{"formula": "tetragonal CuMg₂AlSe₄", "sg": "I4̄2m", "xc": "r²SCAN", "C11 [GPa]": 75.3, "C12 [GPa]": 49.2, "C13 [GPa]": 49.7, "C33 [GPa]": 80.1, "C44 [GPa]": 29.1, "C66 [GPa]": 33.2}
{"formula": "triclinic SrWN₃", "sg": "P1", "case": "n-type carriers", "xc": "HSE06+SOC", "S at carrier concentration 1e+18 cm⁻³ and T = 300 K [μV/K]": -588, "S at carrier concentration 1e+19 cm⁻³ and T = 300 K [μV/K]": -391, "S at carrier concentration 1e+20 cm⁻³ and T = 300 K [μV/K]": -203, "S at carrier concentration 1e+21 cm⁻³ and T = 300 K [μV/K]": -59}
{"formula": "tetragonal Ca₃Mn₂O₆", "sg": "I4/mmm", "xc": "r²SCAN+U and HSE06", "static dielectric constant κ": 36.1}
{"formula": "orthorhombic In₂TiO₅", "sg": "Pnma", "xc": "r²SCAN", "max. phonon frequency [1/cm]": 909, "highest zone-center longitudinal optical phonon frequency [1/cm]": 847, "average phonon frequency [1/cm]": 349, "Debye temperature from the mean phonon frequency [K]": 669, "largest phonon band gap [1/cm]": 0, "vibrational energy at 0 K [meV atom⁻¹]": 64.9}